DFT results

A surface Mo atom (bonded to 10 Mo, and to 3 C of the adsorbate; 0.2 Å above the adsorbate-free surface's top heavy atom) beside the adsorbed product of the step Pt(MeCp)Me3 → Pt(MeCp)Me2* + Me* on pristine molybdenum (110) substrate (adsorbed at a surface density of 0.89 × 10¹⁴ per cm²) was studied in r2SCAN+rVV10 (remark: the product may have lower forms), where its shortest Mo–Mo bond length equals 2.65 Å, its largest bond length d(Mo–Mo) equals 3.22 Å, its shortest Mo–C_ads bond distance equals 2.09 Å and its d_max(Mo–C_ads) equals 2.41 Å.